CuLa₃Pd₈ [R3m]
functional: r²SCAN
ΔEf: -0.70 eV per atom

CsMgVCl6 [C2]
functional: r2SCAN+U+rVV10
shortest V–Cl bond length: 2.38 Å
shortest Mg–Cl bond length: 2.48 Å
shortest Cs–Cl bond length: 3.41 Å

CaLa11 [P6/mmm]
functional: r²SCAN
remark: metallic, and in good metals electrons carry most of the heat
K/μ: 1.59
longitudinal sound velocity: 2.77 km s⁻¹
transverse acoustic velocity: 1.62 km s⁻¹
average speed of sound: 1.80 km s⁻¹
θ_Debye: 159 K
minimum lattice thermal conductivity κ_min: 0.30 W/m-K

In₂Mg₅Sn₄ [P2/m]
functional: HSE
calculated VBM–CBM gap: 0.00 eV

CoNi₁₄Pt [Amm2]
functional: r²SCAN
ρλ along the worst axis: 9.59 ×10⁻¹⁶ Ω m²
charge-current spin polarization Pj: 57 %

Ca₂MgNi₂ [C2/c]
functional: r²SCAN
ε1 at 633 nm: -7.1
ε2 at 633 nm: 15

Bi₃Sc₁₀Sn₃ [P-62m]
functional: r²SCAN
mean Bader atomic volume of scandium: 14.8 Å^3
mean Bader atomic volume of tin: 39.0 Å^3
mean Bader atomic volume of bismuth: 38.9 Å^3

Ag5Au4In [C2/m]
functional: r²SCAN
ΔEf: -0.10 eV per atom